When PtNiSc2Sb2 [Pm] is calculated with r²SCAN, the electrons per atom (filled shells, Sc 3d) is 1.9, the band centre from the valence band top (filled shells, Sc 3d) is -2.57 eV, the electrons per atom (filled shells, Ni 3d) is 8.9, the band centre from the valence band top (filled shells, Ni 3d) is -2.29 eV, the electrons per atom (filled shells, Pt 5d) is 9.0 and the band centre from the valence band top (filled shells, Pt 5d) is -4.20 eV.

We ran r²SCAN on Ta4Zr [I4/m] and found that its volume is 19.0 Å³/atom.

When Sc2NH2 [P-3m1] is calculated with r²SCAN, the quadrupole coupling size (N) is 0.026 MHz, the highest NQR line (N) is 0.020 MHz, the field gradient Vzz (H) is 0.11 ×10²¹ V/m², the field gradient's asymmetry (H) is 0.00, the quadrupole coupling size (H) is 0.0074 MHz and the highest NQR line (H) is 0.0055 MHz.

We ran r²SCAN on Ga3La2Si2 [C2/m] and found that its absorption of a small sphere in water (400 to 700 nm) is 13 μm²/μm³ and its absorption of a small sphere in water (700 to 1350 nm) is 4.0 μm²/μm³.

We ran r²SCAN+rVV10 on the 119Sn Mössbauer spectrum of Sn2ScNaF8 [P-1] and found that its isomer shift against CaSnO3 or SnO2 (Sn) is 3.39 mm/s, its quadrupole splitting (Sn) is 1.83 mm/s, its field gradient Vzz (Sn) is -22.1 ×10²¹ V/m² and its field gradient's asymmetry (Sn) is 0.02.

We ran r²SCAN on Pd7ScTe2 [I4/mmm] and found that its bulk modulus is 129 GPa.

When WCuBa2O6 [I4/mmm] is calculated with r²SCAN, the gap slope with pressure is -30.9 meV/GPa, the calculated gap slope with log volume is 3.69 eV, the calculated least direct gap slope with log volume is 3.01 eV, the log moment slope with log volume is 0.02 and the hydrostatic bulk modulus is 119 GPa.

We ran r²SCAN on SnCu4Ca2As3 [P-4m2] and found that its volume is 18.4 Å³/atom.